Computed values

Crystal & Case & Functional & Remark & Interatomic distance between bonded O and Hf atoms [Å] & O–Hf bond length to the adsorbate [Å] \\
\hline
HfO2(001) (monoclinic, hydroxylated, bridging OH at 7.6 nm⁻²) & surface O atom (bonded to Hf, and to Hf of the adsorbate; 0.7 Å above the adsorbate-free surface's top heavy atom) beside the adsorbed product of the step O-H* + (O)2HfCl2* → (O)3HfCl* + HCl (earlier: HfCl4 binds at O-H and loses Cl as HCl, then the grafted group loses Cl as HCl to another O-H), 0.95 nm⁻² coverage & r2SCAN+rVV10 & the product may have lower forms & 1.99 & 1.95 \\